r2SCAN gives an O atom (bonded to 4 In; 3.28 Å from the defect) at an O vacancy (charge +2; the missing O was bonded to 2 In and 1 Ga; nearest metals Ga at 2.0 Å, In at 2.2 Å, In at 2.6 Å, In at 3.0 Å and Ga at 3.4 Å) in a-InGaO (In:Ga = 2:1) (remark: not checked against measurements; a learned potential made the glass; without the cell's charged background, about 0.2 eV higher per unit of positive charge; with the core hole its sign may differ) an initial-state O 1s binding-energy shift (relative to its element's mean in the defect-free film) of 0.56 eV and an initial-state O 1s binding-energy shift (relative to the same atom without the defect) of 0.09 eV.
r2SCAN predicts that an O atom (bonded to 1 In and 2 Zn; 2.99 Å from the defect) at an O vacancy (charge 0; the missing O was bonded to 2 In and 1 Zn; nearest metals In at 1.9 Å, Zn at 2.3 Å, Zn at 2.6 Å, In at 2.7 Å and Zn at 3.2 Å) in amorphous oxide with a metal composition of In:Ga:Zn = 2:1:2 (remark: not checked against measurements; a learned potential made the glass; it may ionize in a larger cell; with the core hole its sign may differ) has an initial-state O 1s binding-energy shift (relative to its element's mean in the defect-free film) of 0.21 eV and an initial-state O 1s binding-energy shift (relative to the same atom without the defect) of -0.03 eV.
r2SCAN predicts that an O atom (bonded to 1 In and 3 Zn; 3.82 Å from the defect) at an O vacancy holding one H (charge -1; as H on metal; the missing O was bonded to 2 In and 2 Zn; nearest metals Zn at 1.8 Å, In at 1.9 Å, In at 1.9 Å, Zn at 2.5 Å and Zn at 3.1 Å) in amorphous In-Ga-Zn oxide (In:Ga:Zn = 5:1:6) (remark: not checked against measurements; a learned potential made the glass; the structure isn't a minimum in HSE06; metals trap two of the electrons, and in HSE06 such forms are almost never as stable as charge +1; without the cell's charged background, about 0.2 eV higher per unit of positive charge; with the core hole its sign may differ) has an initial-state O 1s binding-energy shift (relative to its element's mean in the defect-free film) of -0.08 eV and an initial-state O 1s binding-energy shift (relative to the same atom without the defect) of 0.09 eV.
r2SCAN predicts that an O atom (bonded to 3 Ga; 3.66 Å from the defect) at interstitial H (charge -1; as a hydroxyl; nearest metals Ga at 2.6 Å, In at 2.7 Å, Ga at 2.8 Å, Ga at 3.1 Å and Ga at 3.2 Å) in a-InGaO (In:Ga = 1:5) (remark: not checked against measurements; a learned potential made the glass; metals trap two of the electrons, and in HSE06 such forms are almost never as stable as charge +1; includes a lasting rearrangement of the glass; without the cell's charged background, about 0.2 eV higher per unit of positive charge; with the core hole its sign may differ) has an initial-state O 1s binding-energy shift (relative to its element's mean in the defect-free film) of -0.02 eV and an initial-state O 1s binding-energy shift (relative to the same atom without the defect) of 0.03 eV.
r2SCAN gives an O atom (bonded to 4 Zn; 3.34 Å from the defect) at interstitial H (charge -1; as a hydroxyl; nearest metals Zn at 2.4 Å, Zn at 2.4 Å, Zn at 2.4 Å, Zn at 2.7 Å and Ga at 2.9 Å) in amorphous Ga-Zn oxide (Ga:Zn = 1:2) (remark: not checked against measurements; a learned potential made the glass; it may ionize in a larger cell; metals trap two of the electrons, and in HSE06 such forms are almost never as stable as charge +1; includes a lasting rearrangement of the glass; without the cell's charged background, about 0.2 eV higher per unit of positive charge; with the core hole its sign may differ) an initial-state O 1s binding-energy shift (relative to its element's mean in the defect-free film) of 0.41 eV and an initial-state O 1s binding-energy shift (relative to the same atom without the defect) of 0.06 eV.
r2SCAN gives an O atom (of a hydroxyl; neighbours Ga at 1.90 Å (which has 4 O), Zn at 2.00 Å (5 O); H at 1.000 Å; 1.0 Å from the defect) at interstitial H (charge +1; as a hydroxyl; nearest metals Ga at 2.2 Å, Ga at 2.4 Å, Zn at 2.5 Å, In at 3.0 Å and In at 3.0 Å) in amorphous oxide with a metal composition of In:Ga:Zn = 3:2:1 (remark: not checked against measurements; a learned potential made the glass; without the cell's charged background, about 0.2 eV higher per unit of positive charge; with the core hole its sign may differ) an initial-state O 1s binding-energy shift (relative to its element's mean in the defect-free film) of 0.78 eV and an initial-state O 1s binding-energy shift (relative to the same atom without the defect) of 0.97 eV.
r2SCAN predicts that an O atom (neighbours Ga at 1.79 Å (which has 4 O), Ga at 1.89 Å (3 O), Ga at 2.00 Å (5 O); 2.77 Å from the defect) at an O vacancy with one H 3.0 Å away (charge +1; as H on metal; the missing O was bonded to 2 In and 2 Ga; the metals nearest to the vacant site are In at 2.2 Å, Ga at 2.4 Å, Ga at 2.4 Å, In at 2.8 Å and Ga at 3.4 Å) in a-InGaO (In:Ga = 1:1) (remark: not checked against measurements; a learned potential made the glass; without the cell's charged background, about 0.2 eV higher per unit of positive charge; with the core hole its sign may differ) has an initial-state O 1s binding-energy shift (relative to its element's mean in the defect-free film) of 0.20 eV and an initial-state O 1s binding-energy shift (relative to the same atom without the defect) of 0.43 eV.
r2SCAN gives an O atom (neighbours Ga at 1.85 Å (which has 4 O), Zn at 2.09 Å (5 O), In at 2.10 Å (4 O); 3.0 Å from the defect) at an O vacancy holding one H (charge +1; as H on metal; the missing O was bonded to 3 In and 1 Ga; nearest metals Ga at 1.9 Å, In at 2.3 Å, In at 2.5 Å, In at 2.8 Å and In at 3.5 Å) in amorphous In-Ga-Zn oxide (In:Ga:Zn = 10:1:1) (remark: not checked against measurements; a learned potential made the glass; without the cell's charged background, about 0.2 eV higher per unit of positive charge; with the core hole its sign may differ) an initial-state O 1s binding-energy shift (relative to its element's mean in the defect-free film) of 0.53 eV and an initial-state O 1s binding-energy shift (relative to the same atom without the defect) of 0.37 eV.
r2SCAN gives an O atom (bonded to 3 In and 1 Zn; 2.35 Å from the defect) at an O vacancy (charge +2; the missing O was bonded to 3 In and 1 Zn; nearest metals Zn at 2.1 Å, In at 2.4 Å, In at 2.5 Å, In at 3.0 Å and Zn at 3.7 Å) in a-InZnO (In:Zn = 2:1) (remark: not checked against measurements; a learned potential made the glass; includes a lasting rearrangement of the glass; without the cell's charged background, about 0.2 eV higher per unit of positive charge; with the core hole its sign may differ) an initial-state O 1s binding-energy shift (relative to its element's mean in the defect-free film) of 0.78 eV and an initial-state O 1s binding-energy shift (relative to the same atom without the defect) of 0.45 eV.
r2SCAN gives an O atom (bonded to 1 In and 3 Zn; 3.48 Å from the defect) at an O vacancy holding one H (charge +1; as H on metal; the missing O was bonded to 1 In and 3 Zn; nearest metals In at 1.8 Å, Zn at 2.1 Å, Zn at 2.2 Å, Zn at 2.2 Å and In at 3.3 Å) in a-InZnO (In:Zn = 1:3) (remark: not checked against measurements; a learned potential made the glass; without the cell's charged background, about 0.2 eV higher per unit of positive charge; with the core hole its sign may differ) an initial-state O 1s binding-energy shift (relative to its element's mean in the defect-free film) of 0.02 eV and an initial-state O 1s binding-energy shift (relative to the same atom without the defect) of 0.20 eV.
r2SCAN predicts that an O atom (bonded to 2 In and 1 Ga; to 3 In and 1 Ga without the defect; 3.28 Å from the defect) at interstitial H (charge -1; as H on metal; nearest metals In at 1.8 Å, In at 2.1 Å, Zn at 3.0 Å, In at 3.1 Å and In at 3.4 Å) in amorphous oxide with a metal composition of In:Ga:Zn = 4:1:1 (remark: not checked against measurements; a learned potential made the glass; usually not the lowest form at this charge; without the cell's charged background, about 0.2 eV higher per unit of positive charge; with the core hole its sign may differ) has an initial-state O 1s binding-energy shift (relative to its element's mean in the defect-free film) of 0.36 eV and an initial-state O 1s binding-energy shift (relative to the same atom without the defect) of -0.15 eV.
r2SCAN predicts that an O atom (bonded to 3 Ga; 3.28 Å from the defect) at an O vacancy (charge +2; the missing O was bonded to 3 Ga; nearest metals Ga at 2.0 Å, Ga at 2.5 Å, Ga at 3.1 Å, Ga at 3.5 Å and Ga at 3.5 Å) in a-GaZnO (Ga:Zn = 2:1) (remark: not checked against measurements; a learned potential made the glass; without the cell's charged background, about 0.2 eV higher per unit of positive charge; with the core hole its sign may differ) has an initial-state O 1s binding-energy shift (relative to its element's mean in the defect-free film) of -0.15 eV and an initial-state O 1s binding-energy shift (relative to the same atom without the defect) of -0.14 eV.
r2SCAN gives an O atom (neighbours Ga at 1.77 Å (which has 3 O), Zn at 1.96 Å (4 O), In at 2.19 Å (5 O); 3.48 Å from the defect) at an O vacancy (charge +2; the missing O was bonded to 1 Ga and 2 Zn; nearest metals Zn at 2.2 Å, Ga at 2.7 Å, Zn at 2.8 Å, Zn at 3.0 Å and Ga at 3.5 Å) in amorphous InGaZnO4 quenched at 3 K/ps (remark: not checked against measurements; a learned potential made the glass; includes a lasting rearrangement of the glass; without the cell's charged background, about 0.2 eV higher per unit of positive charge; with the core hole its sign may differ) an initial-state O 1s binding-energy shift (relative to its element's mean in the defect-free film) of 0.65 eV and an initial-state O 1s binding-energy shift (relative to the same atom without the defect) of 1.10 eV.
r2SCAN gives an O atom (bonded to 1 Ga and 2 Zn; 2.67 Å from the defect) at an O vacancy (charge 0; the missing O was bonded to 2 Ga and 1 Zn; nearest metals Ga at 1.3 Å, Ga at 1.5 Å, Zn at 2.6 Å, Zn at 3.1 Å and Zn at 3.1 Å) in amorphous Ga-Zn oxide (Ga:Zn = 1:5) (remark: not checked against measurements; a learned potential made the glass; with the core hole its sign may differ) an initial-state O 1s binding-energy shift (relative to its element's mean in the defect-free film) of -0.73 eV and an initial-state O 1s binding-energy shift (relative to the same atom without the defect) of -0.38 eV.
r2SCAN predicts that an O atom (bonded to 2 Ga and 2 Zn; 3.22 Å from the defect) at an O vacancy holding one H (charge -1; as H on metal; the missing O was bonded to 2 Ga and 1 Zn; nearest metals Ga at 1.5 Å, Ga at 1.6 Å, Zn at 2.0 Å, Ga at 3.5 Å and Zn at 3.5 Å) in amorphous In-Ga-Zn oxide (In:Ga:Zn = 1:3:2) (remark: not checked against measurements; a learned potential made the glass; metals trap two of the electrons, and in HSE06 such forms are almost never as stable as charge +1; without the cell's charged background, about 0.2 eV higher per unit of positive charge; with the core hole its sign may differ) has an initial-state O 1s binding-energy shift (relative to its element's mean in the defect-free film) of 0.24 eV and an initial-state O 1s binding-energy shift (relative to the same atom without the defect) of -0.22 eV.
r2SCAN gives an O atom (bonded to 2 In and 2 Ga; 3.65 Å from the defect) at an O vacancy holding two H (charge +2; as one H on metal and a hydroxyl; the missing O was bonded to 1 In and 2 Ga; nearest metals Ga at 1.8 Å, In at 2.2 Å, Ga at 2.5 Å, Ga at 3.4 Å and Ga at 3.8 Å) in amorphous oxide with a metal composition of In:Ga:Zn = 2:3:1 (remark: not checked against measurements; a learned potential made the glass; without the cell's charged background, about 0.2 eV higher per unit of positive charge; with the core hole its sign may differ) an initial-state O 1s binding-energy shift (relative to its element's mean in the defect-free film) of 0.60 eV and an initial-state O 1s binding-energy shift (relative to the same atom without the defect) of 0.16 eV.